| crystal | space group | case | functional | wavenumber of the lowest-lying optical phonon at the Brillouin zone centre (negative if imaginary) [1/cm] | ⟨ε_∞⟩ | directionally averaged long-wavelength refractive index |
|---|---|---|---|---|---|---|
| CsRbNa2Ti2O6 | Amm2 | +1.2% uniaxial strain along [100] | r2SCAN | 40.57 | 3.312 | 1.820 |